- a-SiO₂ with 4.1 surface OH sites per nm², etch step (*O)2SiF2 + H2S(g) → (*O)SiF2(SH) + *OH (H2S breaking the Si-O back bond; once the site has reacted with 1 HF), attack on the 1.61 Å bond of the Si with pre-reaction bonds to F (1.57, 1.58 Å) and O (1.60, 1.61 Å), in a cell of 1.45 nm²: HSE06-D3(BJ)//r²SCAN+rVV10 with a CCSD(T) cluster correction (remark: r2SCAN+rVV10 missed its lab check on barriers; one patch of a glass that a learned potential made; one site of one small amorphous model; the surface is metastable, as it has a lower form) reaction barrier measured from the adsorbed initial state 2.02 eV, transition-state energy minus the sum of the isolated reactant energies 1.61 eV, Ea (reverse) 1.20 eV
- reaction HMe-amd* → Me-amd* + H* on Ir(111), HMe-amd: N,N'-dimethylacetamidine, Me-amd: N,N'-dimethylacetamidinate: rev-vdW-DF2 (remark: not checked against measurements) ΔEr (each adsorbed species calculated separately) -0.14 eV
- elementary step MoO₂* + * → MoO* + O* on Mo(321): harmonic transition-state theory on r²SCAN+rVV10//rev-vdW-DF2 (remark: the same calculation in rev-vdW-DF2 missed its lab check on barriers) log10 of the forward rate constant in s⁻¹ at 200 °C 3.2, log10 of the forward rate constant in s⁻¹ at 300 °C 4.9, log10 of the forward rate constant in s⁻¹ at 400 °C 6.2, log10 of the reverse rate coefficient in s⁻¹ per surface site at 300 °C, for unit coverages of the reacting species 5.2
- ordered PbZr₀.₅Ti₀.₅O₃ in R3m, No. 160, Pᵢ center: HSE06 dNN(P–O) at q = +5 1.62 angstrom, dNN(P–O) at q = +3 1.57 angstrom